Calculated properties

Mo4BSi (P4/mcc) by optPBE-vdW => average DOS within approximately ±0.4 eV of the Fermi level 0.721 states/eV per atom
ZnC (P6_3/mmc) by HSE06 => average DOS within approximately ±0.4 eV of the Fermi level 0.120 states/eV per atom
V2WSi2 (P4/mbm), Ge incorporated on the Si sublattice (Ge_Si), 1 out of 12 by r²SCAN => average DOS within approximately ±0.4 eV of the Fermi level 0.720 states/eV per atom
LaIrPdSb2 (Cmme) by mBEEF (remark: doubtful: the k-mesh, or the interpolation on it, may be too coarse) => average DOS within approximately ±0.4 eV of the Fermi level 0.424 states/eV per atom
L21 ZrAu2In, neutral H interstitial (H_i), cell size N_atoms = 32 by N12 => average DOS within approximately ±0.4 eV of the Fermi level 0.407 states/eV per atom
ordered Sr0.5Ca0.5SiN (P2_1/m) by LDA => average DOS within approximately ±0.4 eV of the Fermi level 0.138 states/eV per atom
MgSc2Al9 (P4/mmm), neutral Al-on-Mg antisite, 48-atom cell by r²SCAN => average DOS within approximately ±0.4 eV of the Fermi level 0.360 states/eV per atom
ordered In0.75Ga0.25Se (Pm-3m) by PBEsol => average DOS within approximately ±0.4 eV of the Fermi level 0.385 states/eV per atom, highest Γ-point phonon frequency of the simulation cell 155.2 cm⁻¹